Simulation summary

Formula & Symmetry & Method & Formation energy [eV/atom] \\
\hline
Ni$_4$MnSb & F$\bar{4}$3m, cubic & r2SCAN & -0.05 \\
Mg5SiSb2 & I-4m2 & r²SCAN+rVV10 & -0.36 \\
olivine CoPO$_4$ & - & r²SCAN+U & -1.90 \\
Al$_2$MgS$_4$ & P$\bar{3}$m1, trigonal & r2SCAN & -1.37 \\